First-principles data

We ran HSE06 on r2SCAN geometries on an O atom (bonded to 3 In and 1 Zn; 3.12 Å from the defect) at interstitial H (charge -1; as H on metal; nearest metals Zn at 1.8 Å, In at 2.0 Å, In at 3.3 Å, In at 3.3 Å and In at 3.4 Å) in amorphous ternary oxide containing indium and zinc in a mole ratio of 5 to 1 (remark: such values missed their lab check; a learned potential made the glass; usually not the lowest form at this charge) and found that its ¹⁷O C_Q is -2.04 MHz.

We ran LAK on r2SCAN geometries on an O atom (bonded to 1 In and 3 Zn; 2.65 Å from the defect) at an O vacancy (charge +2; the missing O was bonded to 1 In and 3 Zn; nearest metals Zn at 2.0 Å, Zn at 2.1 Å, Zn at 2.5 Å, In at 2.8 Å and In at 2.9 Å) in amorphous ternary oxide containing indium and zinc in a mole ratio of 1 to 2 (remark: such values missed their lab check; a learned potential made the glass; includes a lasting rearrangement of the glass) and found that its ¹⁷O C_Q is 3.82 MHz.

When an O atom (bonded to 2 In and 1 Zn; 3.59 Å from the defect) at an O vacancy with one H 4.4 Å away (charge -1; as H on metal; the missing O was bonded to 2 In and 2 Zn; the metals nearest to the vacant site are In at 1.8 Å, In at 2.0 Å, Zn at 2.2 Å, Zn at 3.2 Å and In at 3.5 Å) in amorphous ternary oxide containing indium and zinc in a mole ratio of 2 to 1 is calculated with LAK on r2SCAN geometries (remark: such values missed their lab check; a learned potential made the glass; the structure isn't a minimum in HSE06; it may ionize in a larger cell; metals trap two of the electrons, and in HSE06 such forms are almost never as stable as charge +1), the ¹⁷O C_Q is 4.73 MHz.

When an O atom (bonded to 4 Ga at 1.87 to 2.14 Å) in In-Ga-Zn oxide (amorphous, 2:3:1 metal atomic ratio) (defect-free, quenched sample 3) is calculated with DFT (r2SCAN) (remark: such values missed their lab check; a learned potential made the glass), the ¹⁷O C_Q is 2.67 MHz and the asymmetry ηQ of the quadrupole coupling tensor is 0.86.

When an O atom (bonded to 2 In and 2 Ga at 1.87 to 2.42 Å) in amorphous ternary oxide containing indium and gallium in a mole ratio of 2 to 1 (defect-free, quenched sample 5) is calculated with HSE06 on r2SCAN geometries (remark: such values missed their lab check; a learned potential made the glass), the ¹⁷O C_Q is 2.49 MHz.

When an O atom (bonded to 1 In and 2 Ga; 3.66 Å from the defect) at an O vacancy holding one H (charge +1; as H on metal; the missing O was bonded to 3 Ga; nearest metals Ga at 1.9 Å, Ga at 2.2 Å, Ga at 2.5 Å, Ga at 3.4 Å and Ga at 3.4 Å) in amorphous ternary oxide containing indium and gallium in a mole ratio of 1 to 5 is calculated with HSE06 on r2SCAN geometries (remark: such values missed their lab check; a learned potential made the glass; includes a lasting rearrangement of the glass), the ¹⁷O C_Q is 5.97 MHz.

We ran LAK on r2SCAN geometries on an O atom (bonded to 1 In and 2 Ga; 3.90 Å from the defect) at interstitial H (charge +1; as a hydroxyl; nearest metals Zn at 2.4 Å, In at 2.6 Å, Zn at 2.8 Å, Ga at 3.2 Å and Ga at 3.4 Å) in In-Ga-Zn oxide (amorphous, 3:2:1 metal atomic ratio) (remark: such values missed their lab check; a learned potential made the glass) and found that its ¹⁷O C_Q is 4.42 MHz.

We ran HSE06 on r2SCAN geometries on an O atom (bonded to 1 Ga and 3 Zn; 3.56 Å from the defect) at an O vacancy holding one H (charge +1; as H on metal; the missing O was bonded to 1 Ga and 3 Zn; nearest metals Ga at 1.9 Å, Zn at 2.0 Å, Zn at 2.5 Å, Zn at 2.6 Å and Zn at 3.5 Å) in amorphous Ga-Zn oxide (Ga:Zn = 1:2) (remark: such values missed their lab check; a learned potential made the glass; the sign means little, as η is near 1) and found that its ¹⁷O C_Q is -2.69 MHz.

We ran DFT (r2SCAN) on an O atom (bonded to 2 In and 1 Zn; 3.42 Å from the defect) at an O vacancy (charge 0; the missing O was bonded to 3 In and 1 Zn; nearest metals In at 2.1 Å, In at 2.1 Å, Zn at 2.6 Å, In at 2.9 Å and Zn at 3.7 Å) in amorphous In-Ga-Zn oxide (In:Ga:Zn = 10:1:1) (remark: such values missed their lab check; a learned potential made the glass) and found that its ¹⁷O C_Q is 4.47 MHz and its asymmetry ηQ of the quadrupole coupling tensor is 0.61.

We ran HSE06 on r2SCAN geometries on an O atom (bonded to 2 In and 1 Ga at 1.86 to 2.11 Å) in amorphous ternary oxide containing indium and gallium in a mole ratio of 1 to 1 (defect-free, quenched sample 6) (remark: such values missed their lab check; a learned potential made the glass) and found that its ¹⁷O C_Q is 4.70 MHz.

When an O atom (bonded to 2 In and 2 Zn at 1.96 to 2.30 Å) in In-Ga-Zn oxide (amorphous, 5:1:6 metal atomic ratio) (defect-free, quenched sample 6) is calculated with HSE06 on r2SCAN geometries (remark: such values missed their lab check; a learned potential made the glass), the ¹⁷O C_Q is -3.61 MHz.

When an O atom (of a hydroxyl; neighbours In at 2.19 Å (which has 5 O), In at 2.27 Å (6 O), In at 2.29 Å (6 O); H at 0.987 Å; 0.99 Å from the defect) at interstitial H (charge +1; as a hydroxyl; nearest metals In at 2.6 Å, In at 2.7 Å, In at 2.8 Å, Zn at 3.0 Å and In at 3.1 Å) in amorphous ternary oxide containing indium and zinc in a mole ratio of 1 to 1 is calculated with HSE06 on r2SCAN geometries (remark: such values missed their lab check; a learned potential made the glass), the ¹⁷O C_Q is -5.20 MHz and the asymmetry ηQ of the quadrupole coupling tensor is 0.44.

We ran DFT (r2SCAN) on an O atom (bonded to 3 In and 1 Zn at 1.94 to 2.15 Å) in amorphous ternary oxide containing indium and zinc in a mole ratio of 1 to 3 (defect-free, quenched sample 5) (remark: such values missed their lab check; a learned potential made the glass; the sign means little, as η is near 1) and found that its ¹⁷O C_Q is -2.02 MHz and its asymmetry ηQ of the quadrupole coupling tensor is 0.99.

We ran LAK on r2SCAN geometries on an O atom (neighbours Ga at 1.91 Å (which has 4 O), Ga at 1.92 Å (4 O), In at 2.26 Å (5 O); 1.64 Å from the defect) at an O vacancy (charge +2; the missing O was bonded to 3 Ga; nearest metals Ga at 1.9 Å, Ga at 2.1 Å, Ga at 2.4 Å, Ga at 3.1 Å and In at 3.3 Å) in amorphous ternary oxide containing indium and gallium in a mole ratio of 1 to 2 (remark: such values missed their lab check; a learned potential made the glass; the sign means little, as η is near 1) and found that its ¹⁷O C_Q is 4.35 MHz and its asymmetry ηQ of the quadrupole coupling tensor is 0.99.

When an O atom (bonded to 3 Ga; 2.21 Å from the defect) at an O vacancy (charge +2; the missing O was bonded to 4 Ga; nearest metals Ga at 2.0 Å, Ga at 2.1 Å, Ga at 2.3 Å, Ga at 2.4 Å and Ga at 3.6 Å) in amorphous ternary oxide containing gallium and zinc in a mole ratio of 5 to 1 is calculated with LAK on r2SCAN geometries (remark: such values missed their lab check; a learned potential made the glass), the ¹⁷O C_Q is 6.15 MHz.

We ran DFT (r2SCAN) on an O atom (bonded to 2 Ga and 1 Zn; 2.82 Å from the defect) at interstitial H (charge -1; as a hydroxyl; nearest metals Ga at 2.2 Å, Zn at 2.4 Å, Zn at 2.5 Å, Ga at 2.5 Å and Zn at 2.6 Å) in In-Ga-Zn oxide (amorphous, 1:2:1 metal atomic ratio) (remark: such values missed their lab check; a learned potential made the glass; metals trap two of the electrons, and in HSE06 such forms are almost never as stable as charge +1; includes a lasting rearrangement of the glass) and found that its ¹⁷O C_Q is 5.44 MHz and its asymmetry ηQ of the quadrupole coupling tensor is 0.54.

When an O atom (bonded to 1 In and 2 Ga; 3.79 Å from the defect) at an O vacancy holding one H (charge -1; as H on metal; the missing O was bonded to 1 In and 3 Ga; nearest metals Ga at 1.8 Å, Ga at 2.0 Å, In at 2.5 Å, Ga at 2.5 Å and Ga at 3.1 Å) in amorphous In-Ga-Zn oxide (In:Ga:Zn = 1:4:1) is calculated with LAK on r2SCAN geometries (remark: such values missed their lab check; a learned potential made the glass; metals trap two of the electrons, and in HSE06 such forms are almost never as stable as charge +1), the ¹⁷O C_Q is 3.66 MHz.

When an O atom (bonded to 2 In and 1 Ga; 3.12 Å from the defect) at an O vacancy with one H 2.6 Å away (charge -1; as H on metal; the missing O was bonded to 3 In; the metals nearest to the vacant site are In at 1.6 Å, In at 2.2 Å, In at 2.5 Å, In at 2.8 Å and Ga at 3.0 Å) in amorphous ternary oxide containing indium and gallium in a mole ratio of 3 to 1 is calculated with HSE06 on r2SCAN geometries (remark: such values missed their lab check; a learned potential made the glass; it may ionize in a larger cell; metals trap two of the electrons, and in HSE06 such forms are almost never as stable as charge +1), the ¹⁷O C_Q is 6.49 MHz.

When an O atom (bonded to 1 Ga and 3 Zn; 3.52 Å from the defect) at an O vacancy (charge 0; the missing O was bonded to 4 Zn; nearest metals Zn at 1.5 Å, Zn at 1.8 Å, Zn at 1.9 Å, Zn at 2.5 Å and Zn at 3.3 Å) in amorphous ternary oxide containing gallium and zinc in a mole ratio of 1 to 5 is calculated with HSE06 on r2SCAN geometries (remark: such values missed their lab check; a learned potential made the glass), the ¹⁷O C_Q is 3.24 MHz.

We ran LAK on r2SCAN geometries on an O atom (bonded to 3 In and 1 Ga; to 2 In and 1 Ga without the defect; 3.50 Å from the defect) at an O vacancy (charge 0; the missing O was bonded to 4 In; nearest metals In at 1.8 Å, In at 2.1 Å, In at 2.2 Å, In at 2.8 Å and In at 3.5 Å) in amorphous In-Ga-Zn oxide (In:Ga:Zn = 4:1:1) (remark: such values missed their lab check; a learned potential made the glass; includes a lasting rearrangement of the glass) and found that its ¹⁷O C_Q is 1.03 MHz.

We ran DFT (r2SCAN) on an O atom (bonded to 1 In, 1 Ga and 2 Zn; 3.12 Å from the defect) at an O vacancy holding two H (charge +2; as one H on metal and a hydroxyl; the missing O was bonded to 2 In and 2 Zn; nearest metals Zn at 1.9 Å, In at 2.2 Å, In at 2.5 Å, Zn at 2.6 Å and Ga at 3.3 Å) in amorphous In-Ga-Zn oxide (In:Ga:Zn = 1:1:2) (remark: such values missed their lab check; a learned potential made the glass) and found that its ¹⁷O C_Q is -2.52 MHz and its asymmetry ηQ of the quadrupole coupling tensor is 0.59.

We ran HSE06 on r2SCAN geometries on an O atom (bonded to 4 Zn; 3.21 Å from the defect) at an O vacancy (charge 0; the missing O was bonded to 1 Ga and 3 Zn; nearest metals Zn at 1.6 Å, Ga at 1.6 Å, Zn at 1.8 Å, Ga at 3.0 Å and Zn at 3.0 Å) in amorphous ternary oxide containing gallium and zinc in a mole ratio of 1 to 1 (remark: such values missed their lab check; a learned potential made the glass) and found that its ¹⁷O C_Q is -2.35 MHz.

When an O atom (bonded to 2 In and 2 Zn at 1.93 to 2.22 Å) in In-Ga-Zn oxide (amorphous, 2:1:3 metal atomic ratio) (defect-free, quenched sample 3) is calculated with HSE06 on r2SCAN geometries (remark: such values missed their lab check; a learned potential made the glass), the ¹⁷O C_Q is 2.00 MHz.